| compound | symmetry | case | theory | result |
|---|---|---|---|---|
| Pd7Ti | #225 | - | PBEsol | lowest optical phonon at the zone centre (negative if imaginary) 41.68 cm⁻¹ |
| CoIrCeO6 | #149 | - | PBEsol | lowest optical phonon at the zone centre (negative if imaginary) 129.6 cm⁻¹ |
| NiRh2CoLa2 | #12 | +1.6% strain along the [010] axis, no transverse cell relaxation | PBEsol | lowest optical phonon at the zone centre (negative if imaginary) 85.56 cm⁻¹ |
| SnCd2SiAs4 | #82 | - | PBEsol | lowest optical phonon at the zone centre (negative if imaginary) 41.91 cm⁻¹; mean lattice thermal conductivity at 300 K 5.833 W/(m K); lattice thermal conductivity across the c axis at 300 K 6.128 W/(m K); lattice thermal conductivity along the c axis at 300 K 5.243 W/(m K); mean lattice thermal conductivity at 300 K with a single isotope of each element 5.910 W/(m K) |
| AlGa3PAs3 | #156 | - | GFN1-xTB (tight binding) | lowest optical phonon at the zone centre (negative if imaginary) 42.51 cm⁻¹ |
| TiRuHf2O8 | #65 | - | MACE-MPA-0 (machine-learned potential) | lowest optical phonon at the zone centre (negative if imaginary) 60.00 cm⁻¹ |
| Mg2SnLi2Te4 | #12 | - | PBEsol | lowest optical phonon at the zone centre (negative if imaginary) -40.92 cm⁻¹ |
| InZrHfN | #164 | - | PBEsol | lowest optical phonon at the zone centre (negative if imaginary) 57.87 cm⁻¹; resistivity from phonons at 300 K (in the basal plane) 27.31 μΩ cm; resistivity from phonons at 300 K (along c) 36.12 μΩ cm; electron-phonon coupling constant λ 0.416; electrons' mean free path at 300 K 7.428 nm |
| Y4AsP2Te | #65 | lattice fixed to that of Sc4AsP2Te | r²SCAN | lowest optical phonon at the zone centre (negative if imaginary) 101.1 cm⁻¹ |
| MoLiRbO4 | #82 | - | r²SCAN | lowest optical phonon at the zone centre (negative if imaginary) 76.75 cm⁻¹; mean electronic relative permittivity 2.526; long-wavelength refractive index (mean over directions) 1.589; birefringence (extraordinary less ordinary index) 0.009 |
| CdNi2Si2 | I4/mmm | - | PET-OMat-S (machine-learned potential) | lowest optical phonon at the zone centre (negative if imaginary) 70.44 cm⁻¹ |
| Ga2AgNaTe4 | #82 | biaxial ε_∥ = -0.75%, (001) plane | PET-OMat-S (machine-learned potential) | lowest optical phonon at the zone centre (negative if imaginary) 25.17 cm⁻¹ |
| In4Al2PBi5 | P3m1 | - | r²SCAN | lowest optical phonon at the zone centre (negative if imaginary) 18.29 cm⁻¹ |
| Ir2LaSrP2 | #164 | - | PET-MAD-S 1.6 (machine-learned potential) | lowest optical phonon at the zone centre (negative if imaginary) 51.78 cm⁻¹ |
| ordered Ga0.5Al0.5Se | #62 | - | PBEsol | lowest optical phonon at the zone centre (negative if imaginary) 29.20 cm⁻¹; mean electronic relative permittivity 10.85; mean lattice thermal conductivity at 300 K 1.454 W/(m K); mean lattice thermal conductivity at 300 K with a single isotope of each element 1.463 W/(m K); long-wavelength refractive index (mean over directions) 3.294 |
| ZnCuIrBa | #160 | - | MACE-MPA-0 (machine-learned potential) | lowest optical phonon at the zone centre (negative if imaginary) 42.77 cm⁻¹ |